First-principles data

Formula  Space group  System  Method  Remark  Result  experiment
InMo₃Te₃  P6₃/m  (0001) surface plane, 11.5 Å thick film  PET-OMAD-S (machine-learned potential)  -  surface energy per unit area 0.87 J/m2  -
α-Li₃N  -  (101̄0) surface plane, 18.8 Å thick film  r²SCAN  doubtful: the cell may not be fully relaxed  ionization potential (IP) 2.78 eV  -
Zn₃Cd₂MgO₆  R3  -  SevenNet-l3i5 (machine-learned potential)  -  G_H 30.75 GPa; E_VRH 84.35 GPa; highest Γ-point phonon frequency of the simulation cell 543.0 cm-1; alloy formation enthalpy from the P3m1 parent compounds MgZnO₂ and CdZnO₂ -0.451 meV per atom; Poisson's ratio (Hill) 0.372; longitudinal sound speed in the polycrystalline material 5.271 km/s  -
FeB-type LaSi  Pnma  (010) surface plane, 5.9 Å thick film  PBE+D3(BJ)  doubtful: it includes the strain energy of another functional's geometry  surface energy per unit area 1.23 J/m2  -
ZrSiC₂  P3m1  -  r²SCAN  -  calculated minimum direct energy gap 1.412 eV  -
PdCo2  P63/mmc  -  GGA-PBE  -  mean density of states in a window of roughly ±0.2 eV centred on E_F 1.240 states/eV per atom; electron spin polarization in an energy window around E_F -79.68 %; maximum site-projected spin moment 1.927 Bohr magnetons  -
LiC  Immm  (100) surface, 7.3 Å film  GGA-PBE  -  calculated minimum direct energy gap 3.629 eV  -
Ba2CaOsO6  Fm-3m  neutral Ba vacancy, 30-atom cell, from the pure elements  GGA-PBEsol  doubtful: it includes the strain energy of another functional's geometry  formation enthalpy 6.18 eV  -
CoPt  -  (110) film, about 11 Å thick, with Al for the outermost Pt  WC  doubtful  electron spin polarization in an energy window around E_F -68.67 %  -
IrPtO4  P-3m1  neutral O vacancy (next to 3 Pt), 24-atom cell  GGA-PBE  -  mean density of states in a window of roughly ±0.4 eV centred on E_F 0.421 states/eV per atom  -
ReMo₂WS₈  Pmm2  neutral W_Mo center (site 2 of 2), 24-atom supercell, referenced to the pure elements  PET-OMat-S (machine-learned potential)  doubtful: it includes the strain energy of another functional's geometry  formation enthalpy 0.34 eV  -
hexagonal Na₃Sb  P6₃/mmc  (0001) surface plane, 14.3 Å thick film  GGA-PBEsol  -  conduction band minimum below the vacuum level 2.29 eV  Na3Sb (P63/mmc): electron affinity 2.1 eV